Compound & Space group & System & Method & Result \\
\hline
ordered CdS$_{0.25}$Se$_{0.5}$Te$_{0.25}$ & P$\bar{4}$m2, tetragonal & at 6 gigapascals & HSE06 & theoretical E$_{g}$^dir 1.598 eV \\
Cd2SnO4 & Pbam & +2.4% biaxial strain in the (100) plane, other dimensions held & evGW@r2SCAN & theoretical E$_{g}$^dir 1.679 eV \\
gold iridium selenide (AuIrSe$_{2}$) & R$\bar{3}$m, rhombohedral & - & PBEsol & theoretical E$_{g}$^dir 1.049 eV \\
HgIn4P4Se & R3m & - & HISS & theoretical E$_{g}$^dir 1.492 eV; hole effective mass m$_{h}$* harmonically averaged over directions 0.226 m_e \\